When the gas-phase dissociative ionization e⁻ + Te(SiMe3)F → Te(SiMe3)⁺ + F + 2 e⁻ is calculated with ωB97M-V//ωB97X-D3(BJ) (remark: not checked against measurements), the thermochemical onset at 0 K is 11.33 eV.
We ran HSE06 on $\mathrm{Ta_{Zr}}$ in hafnium zirconate (P2$_1$) (atomically ordered alloy) and found that its nearest-neighbour Ta–O distance, charge state +1 is 1.92 Å, its off-center distance of the Ta dopant, charge state +1 is 0.02 Å, its nearest-neighbour Ta–O distance, charge state 0 is 2.04 Å, its off-center distance of the Ta dopant, charge state 0 is 0.04 Å, its nearest-neighbour Ta–O distance, charge state -1 is 2.12 Å and its off-center distance of the Ta dopant, charge state -1 is 0.06 Å.